{"formula": "Li2NbO3", "sg": "C2/m", "case": "(010) surface, 4.4 Å film", "xc": "HSE12+SOC", "ionization potential [eV]": 5.73}
{"formula": "AlGa₂P₃ (100)", "sg": "C2, monoclinic", "case": "slab thickness = 17.3 Å", "xc": "HSE06@PBE", "ionization potential [eV]": 5.87}
{"formula": "Li2S", "sg": "P63/mmc", "case": "(11-20) surface, 3.9 Å film", "xc": "PBEsol", "ionization potential [eV]": 4.60}
{"formula": "zinc bromide (ZnBr₂)", "sg": "I4̄2d, tetragonal", "case": "(110) face, slab thickness = 8.2 Å", "xc": "LDA", "ionization potential [eV]": 7.02}
{"formula": "hexagonal YH3O3", "sg": "P63/m", "case": "(0001) surface, 7.0 Å film", "xc": "r2SCAN", "ionization potential [eV]": 5.77}
{"formula": "BeCd₃Te₄ (100)", "sg": "I4̄2m, tetragonal", "case": "slab thickness = 6.3 Å", "xc": "WC", "ionization potential [eV]": 5.07}
{"formula": "ordered In₀.₈Ga₀.₂P₀.₂Sb₀.₈ (010)", "sg": "Cm, monoclinic", "case": "slab thickness = 6.7 Å", "xc": "PBEsol", "ionization potential [eV]": 4.70}
{"formula": "Cd₂HgSe₂Te (112̄0)", "sg": "P3m1, trigonal", "case": "slab thickness = 6.6 Å", "xc": "r2SCAN", "ionization potential [eV]": 5.55}
{"formula": "AuOY (100)", "sg": "P4/nmm, tetragonal", "case": "slab thickness = 9.5 Å", "xc": "r2SCAN", "ionization potential [eV]": 3.84}
{"formula": "HgSnTe₄Tl₂ (100)", "sg": "I4̄2m, tetragonal", "case": "slab thickness = 16.8 Å", "xc": "r2SCAN", "ionization potential [eV]": 5.41}
{"formula": "ordered In₀.₂Al₀.₈P₀.₈As₀.₂ (112̄0)", "sg": "R3m, rhombohedral", "case": "slab thickness = 7.9 Å", "xc": "HLE16", "ionization potential [eV]": 6.90}
{"formula": "indium tantalate (InTaO₄)", "sg": "Cmmm, orthorhombic", "case": "(100) face, slab thickness = 16.9 Å", "xc": "PBEsol", "ionization potential [eV]": 6.76}
{"formula": "MoReS₄", "sg": "Cm, monoclinic", "case": "two-dimensional structure, layer count 2", "xc": "vdW-DF2", "remark": "doubtful", "ionization potential [eV]": 5.02}
{"formula": "Ca₂CrO₆Sb (010)", "sg": "P2₁/c, monoclinic", "case": "slab thickness = 11.0 Å", "xc": "HSE12s", "ionization potential [eV]": 6.39}
{"formula": "sodium aurate (NaAuO₂)", "sg": "Cmcm, orthorhombic", "case": "(100) face, slab thickness = 3.6 Å", "xc": "LDA", "ionization potential [eV]": 5.06}
{"formula": "Ga4AlN2P3", "sg": "R3m", "case": "(11-20) surface, 7.2 Å film", "xc": "r²SCAN+SOC", "ionization potential [eV]": 5.63}
{"formula": "O₆PtRa₂Sr (110)", "sg": "Fm3̄m, cubic", "case": "slab thickness = 6.1 Å", "xc": "HSE06", "ionization potential [eV]": 4.54}
{"formula": "sodium monouranate (Na₂UO₄)", "sg": "Pbam, orthorhombic", "case": "(100) face, slab thickness = 11.4 Å", "xc": "HISS+SOC", "ionization potential [eV]": 7.22}
{"formula": "BrI₂La (001)", "sg": "P2₁/m, monoclinic", "case": "slab thickness = 7.5 Å", "xc": "HSEsol+SOC", "ionization potential [eV]": 6.99}
{"formula": "ordered Cd₀.₈Hg₀.₂S₀.₆Te₀.₄ (010)", "sg": "Cm, monoclinic", "case": "slab thickness = 8.6 Å", "xc": "BLYP", "ionization potential [eV]": 5.12}
{"formula": "Al₂O₆SrTi (100)", "sg": "C2/c, monoclinic", "case": "slab thickness = 7.8 Å", "xc": "PBEsol", "ionization potential [eV]": 6.94}
{"formula": "AlO₆ScY₂ (010)", "sg": "P2₁/c, monoclinic", "case": "slab thickness = 11.1 Å", "xc": "PBEsol", "ionization potential [eV]": 6.12}
{"formula": "Ga2Al3P5", "sg": "R3m", "case": "(11-20) surface, 7.7 Å film", "xc": "r²SCAN-L", "ionization potential [eV]": 5.72}
{"formula": "lithium metaplumbate (Li₂PbO₃)", "sg": "C2/c, monoclinic", "case": "(010) face, slab thickness = 9.3 Å", "xc": "PBEsol", "ionization potential [eV]": 5.43}
{"formula": "Cd₂MgS₂Se (100)", "sg": "Imm2, orthorhombic", "case": "slab thickness = 4.1 Å", "xc": "PBEsol+D3", "ionization potential [eV]": 6.10}
{"formula": "Mo2SeTe3", "sg": "P2/m", "case": "sheet, 4 layers", "xc": "WC", "ionization potential [eV]": 4.83}
{"formula": "CdSiSb2", "case": "(110) film, about 9 Å thick (on the ordered crystal's own axes), with Bi for the outermost Sb", "xc": "r2SCAN", "ionization potential [eV]": 4.55}
{"formula": "CsSe₄TlY₂ (112̄0)", "sg": "P6̄m2, hexagonal", "case": "slab thickness = 8.3 Å", "xc": "HSE06", "ionization potential [eV]": 4.87}
{"formula": "F₆NiSr (112̄0)", "sg": "R3̄m, rhombohedral", "case": "slab thickness = 10.7 Å", "xc": "r²SCAN-L", "ionization potential [eV]": 8.82}
{"formula": "ordered Al₀.₅Ga₀.₅N (112̄0)", "sg": "P3m1, trigonal", "case": "slab thickness = 7.9 Å", "xc": "WC", "ionization potential [eV]": 5.64}
{"formula": "beta-sodium gallate (010)", "case": "slab thickness = 7.2 Å", "xc": "PBEsol", "ionization potential [eV]": 5.84}
{"formula": "ordered YSc₀.₅In₀.₅N₂ (110)", "sg": "Pmm2, orthorhombic", "case": "slab thickness = 8.4 Å", "xc": "vdW-DF3-opt2", "ionization potential [eV]": 3.64}